polar o-phase (Pca21) Hf0.5Zr0.5O2 (100) film with 8 layers of metal ions and vacuum on both sides, polar c axis, layer-by-layer Hf/Zr ordering, no adsorbates | one-shot HSE06 on r²SCAN+rVV10 orbitals and geometries (remark: not checked against measurements; the k-mesh can miss a band edge) | ionization potential E_vac − E_VBM at the positively polarized surface: 8.06 eV | ionization potential (IP) of the negative polar face: 8.36 eV | electron affinity χ of the positively poled surface: 3.04 eV | electron affinity of the negative polar surface: 3.33 eV | calculated band-gap energy (counting any surface states): 5.02 eV
Pbcn HfO2 (110) slab in vacuum (3 cation layers), indices defined for lattice constants 4.9, 5.7, 5.2 Å, nothing adsorbed | one-shot HSE06 on r²SCAN+rVV10 orbitals and geometries (remark: not checked against measurements; the k-mesh can miss a band edge) | average ionization potential of the two surfaces: 7.58 eV | χ (mean of both faces): 1.56 eV | calculated band-gap energy (counting any surface states): 6.03 eV
free-standing (011) slab of monoclinic (P21/c) ZrO2 with 4 cation layers, no adsorbates | HSE06 on r²SCAN+rVV10 geometries (remark: this method missed its lab check; the k-mesh can miss a band edge) | mean bulk-based ionization potential (IP) of the top and bottom surfaces: 6.98 eV